O vacancy with added H near the interface of La-doped HfO2/SiO2 on Si(001), 0.2 Å into the amorphous HfO2 from interface 2, the first interface of SiO2 with HfO2; HISS (remark: one site in one model; shallow levels aren't counted; the passivant doesn't stay bonded at the defect; includes a wider rearrangement of the stack; its depth differs with its charge); q(EF = E_VBM), Si 3 e; stable charge state at the Si CBM 1 e
interface between SiO2 and Si(001), Si dangling bond (backed by three Si, a model of the Pb1 centre) with added S near the interface, at a depth of 0.7 Å in the Si from interface 2; TASK (remark: one site in one model; shallow levels aren't counted; a lower structure may be missing; the passivant also bonds to other atoms); q(EF = E_VBM), Si 0.00 e; stable charge state at the Si CBM -1 e